Compound; Symmetry; System; Functional; Remark; Fermi contact hyperfine coupling a_iso of ¹⁷O [MHz]; ¹⁷O anisotropic HFCC A_aniso (A∥ = A_iso + 2A_aniso) [MHz]; e²qQ/h for ¹⁷O [MHz]; Voronoi spin population of the atom [electrons]
polar orthorhombic hafnium dioxide; Pca2₁, No. 29; Sr_Hf-Sr_Hf complex, charge -1, spin 1/2, about C1 symmetry, nucleus: O with 1 O at 2.06 Å and 4 Hf at 2.14 to 2.29 Å, 2.06 Å from the atom with the most spin; DD-PBE0 on HSE06 geometries; the electron may be partly the host's own; -80.9; -57.2; -5.64; 0.348
alpha-aluminium oxide; -; Hf_Al-V_O complex, charge -1, spin 1, about C1 symmetry, nucleus: O with 4 Al at 1.82 to 2.07 Å, 3.05 Å from the atom with the most spin; PBEsol on HSE06 geometries; the ground state is unsure; -39.4; -3.40; 2.38; 0.068
monoclinic zirconium oxide; -; Tc_Zr defect, charge -3, spin 1, about C1 symmetry, nucleus: O with 1 Tc at 1.98 Å and 2 Zr at 1.99 to 2.11 Å, 1.98 Å from the atom with the most spin; DD-PBE0 on HSE06 geometries; "this charge is never the stable one; the ground state is unsure"; -2.32; 3.35; -1.48; 0.104
hafnium zirconate (HfZrO₄); Pc, No. 7; Mg_Hf-Ti_Hf complex, polar orthorhombic phase, Hf and Zr in alternate (001) planes, charge -1, spin 1/2, about C1 symmetry, nucleus: O with 2 Zr at 2.04 to 2.15 Å and 1 Hf at 2.15 Å, 2.81 Å from the atom with the most spin; PBEsol on HSE06 geometries; this charge is never the stable one; -3.67; -5.10; 1.92; 0.030